{"formula": "VFe6Ge", "sg": "P4/mmm", "xc": "DFT (r2SCAN)", "net magnetic moment [μB per atom]": 1.58}
{"formula": "Ni9Cu2Ga", "sg": "No. 123", "xc": "DFT (r2SCAN)", "mean interband ε2 from 800 to 2500 nm": 48}